DFT results

Y2Ni2In (space group P4/mbm), (201) surface by r2SCAN meta-GGA => adsorption energy E_ads of O at the r2SCAN level -2.035 eV
W2CuAl5 (space group #115) by r2SCAN+rVV10 => modulus of rigidity 118 GPa, elastic modulus (E) 288 GPa
Hf3Ti2Ge3 (space group P63/mcm), (11-22) surface by DFT (PBEsol) => electron work function 3.94 eV
V3MoO6 (space group C2) by HSE06 hybrid DFT => V/N 10.4 Å³/atom